hybrid DFT (HSE06) predicts that the Zn-vacancy pair (ZnAl–VAl) in wurtzite aluminium nitride (P63mc) (charge 0, spin 1, about Cs symmetry, nucleus: Al with 4 N at 1.87 to 1.88 Å, 3.82 Å from the atom with the most spin, mean of 2 alike) (remark: the ground state is unsure; may be spin-contaminated; the isotropic part lacks core polarization) has a ²⁷Al Fermi contact coupling A_iso of -14.1 MHz and a ²⁷Al anisotropic hyperfine constant b (A∥ = a + 2b) of 0.65 MHz.